Calculated properties

With DFT-r2SCAN, we obtain for a substitutionally disordered alloy of Ti2InN0.25C0.75 (space group P63/mmc) a mean separation between nearest-neighbor titanium and nitrogen atoms of 2.10 Å and a mean separation between nearest-neighbor titanium and carbon atoms of 2.12 Å.
With DFT-r2SCAN, we obtain for a random alloy of Nb0.722Cr0.278Si2 (space group P6222) a mean separation between nearest-neighbor niobium and silicon atoms of 2.68 Å and a mean separation between nearest-neighbor chromium and silicon atoms of 2.61 Å.
With DFT-r2SCAN, we obtain for a random alloy of Cu2ZnSi0.5Ge0.5S4 (space group Pmn21) a mean separation between nearest-neighbor silicon and sulfur atoms of 2.15 Å and a mean separation between nearest-neighbor germanium and sulfur atoms of 2.24 Å.
Calculations on a random alloy of Cu2V0.5As1.5O7 (space group C2/c) with DFT-r2SCAN yield a mean separation between nearest-neighbor vanadium and oxygen atoms of 1.72 Å and a mean separation between nearest-neighbor arsenic and oxygen atoms of 1.69 Å.
Calculations on a substitutionally disordered alloy of AgGa0.5Al0.5Se2 (space group I-42d) with DFT-r2SCAN yield a mean separation between nearest-neighbor aluminum and selenium atoms of 2.40 Å and a mean separation between nearest-neighbor gallium and selenium atoms of 2.42 Å.
Calculations on a substitutionally disordered alloy of Zn0.125Cd0.875GeP2 (space group I-42d) with DFT-r2SCAN yield a mean separation between nearest-neighbor cadmium and phosphorus atoms of 2.56 Å and a mean separation between nearest-neighbor zinc and phosphorus atoms of 2.41 Å.
Calculations on a substitutionally disordered alloy of Mg0.25Cd0.75Se (space group P63mc) with r²SCAN+rVV10 yield a mean separation between nearest-neighbor cadmium and selenium atoms of 2.64 Å and a mean separation between nearest-neighbor magnesium and selenium atoms of 2.57 Å.
With DFT-r2SCAN, we obtain for a random alloy of In0.208Al1.792O3 (space group R-3c) a mean separation between nearest-neighbor indium and oxygen atoms of 2.11 Å and a mean separation between nearest-neighbor aluminum and oxygen atoms of 1.93 Å.
Calculations on a substitutionally disordered alloy of Sr2V0.467Ir0.533O4 (space group I4/mmm) with r²SCAN+U (remark: One of its two starts of the spins gave no result, and may have been far lower, so its energies are only upper limits) yield a mean separation between nearest-neighbor vanadium and oxygen atoms of 1.92 Å and a mean separation between nearest-neighbor iridium and oxygen atoms of 2.00 Å.
With DFT-r2SCAN, we obtain for a random alloy of Sn0.5Ir0.5O2 (space group P42/mnm) (remark: Its Ir was calculated without spin, though such an ion may have a moment. In our three tests the state with spin was the lower, so these values may be a wrong state's) a mean separation between nearest-neighbor tin and oxygen atoms of 2.05 Å and a mean separation between nearest-neighbor iridium and oxygen atoms of 2.00 Å.
With DFT-r2SCAN, we obtain for a random alloy of Lu0.625Gd0.375TaO4 (space group P2/c) a mean separation between nearest-neighbor lutetium and oxygen atoms of 2.35 Å and a mean separation between nearest-neighbor gadolinium and oxygen atoms of 2.39 Å.
With DFT-r2SCAN, we obtain for a random alloy of Y1.25Ca0.75Ru2O7 (space group Fd-3m) a mean separation between nearest-neighbor yttrium and oxygen atoms of 2.40 Å and a mean separation between nearest-neighbor calcium and oxygen atoms of 2.47 Å.
With DFT-r2SCAN, we obtain for a substitutionally disordered alloy of In3.833Sc2.167WO12 (space group R-3) a mean separation between nearest-neighbor indium and oxygen atoms of 2.19 Å and a mean separation between nearest-neighbor scandium and oxygen atoms of 2.15 Å.
With r²SCAN+U, we obtain for a substitutionally disordered alloy of Ca0.5Mn1.5SiO4 (space group Pnma) a mean separation between nearest-neighbor manganese and oxygen atoms of 2.23 Å and a mean separation between nearest-neighbor calcium and oxygen atoms of 2.33 Å.
Calculations on a substitutionally disordered alloy of Cu3Sb0.5As0.5S4 (space group I-42m) with DFT-r2SCAN yield a mean separation between nearest-neighbor antimony and sulfur atoms of 2.42 Å and a mean separation between nearest-neighbor arsenic and sulfur atoms of 2.27 Å.
Calculations on a substitutionally disordered alloy of LaAl0.875Cu0.125O3 (space group R-3c) with DFT-r2SCAN yield a mean separation between nearest-neighbor copper and oxygen atoms of 1.95 Å and a mean separation between nearest-neighbor aluminum and oxygen atoms of 1.90 Å.
Calculations on a substitutionally disordered alloy of V0.375Mg0.625S (space group Fm-3m) with DFT-r2SCAN yield a mean separation between nearest-neighbor magnesium and sulfur atoms of 2.59 Å and a mean separation between nearest-neighbor vanadium and sulfur atoms of 2.56 Å.
Calculations on a substitutionally disordered alloy of Ba0.5Sr0.5NbO3 (space group Pm-3m) with DFT-r2SCAN yield a mean separation between nearest-neighbor strontium and oxygen atoms of 2.86 Å and a mean separation between nearest-neighbor barium and oxygen atoms of 2.90 Å.
With DFT-r2SCAN, we obtain for a substitutionally disordered alloy of Bi0.25Gd1.75Sn2O7 (space group Fd-3m) a mean separation between nearest-neighbor gadolinium and oxygen atoms of 2.47 Å and a mean separation between nearest-neighbor bismuth and oxygen atoms of 2.52 Å.
With DFT-r2SCAN, we obtain for a substitutionally disordered alloy of Se0.25Te0.75O3 (space group R-3c) a mean separation between nearest-neighbor tellurium and oxygen atoms of 1.92 Å and a mean separation between nearest-neighbor selenium and oxygen atoms of 1.82 Å.
With r²SCAN+rVV10, we obtain for a substitutionally disordered alloy of PbS0.886Te0.114 (space group Fm-3m) a mean separation between nearest-neighbor lead and tellurium atoms of 3.15 Å and a mean separation between nearest-neighbor lead and sulfur atoms of 2.99 Å.
With DFT-r2SCAN, we obtain for a random alloy of ZnO0.964Se0.036 (space group P63mc) a mean separation between nearest-neighbor zinc and oxygen atoms of 1.98 Å and a mean separation between nearest-neighbor zinc and selenium atoms of 2.35 Å.
With r²SCAN+rVV10, we obtain for a substitutionally disordered alloy of CuGa0.375Al0.625Te2 (space group I-42d) a mean separation between nearest-neighbor aluminum and tellurium atoms of 2.63 Å and a mean separation between nearest-neighbor gallium and tellurium atoms of 2.64 Å.
Calculations on a random alloy of Cd0.886Zn0.114Se (space group P63mc) with r²SCAN+rVV10 yield a mean separation between nearest-neighbor cadmium and selenium atoms of 2.64 Å and a mean separation between nearest-neighbor zinc and selenium atoms of 2.47 Å.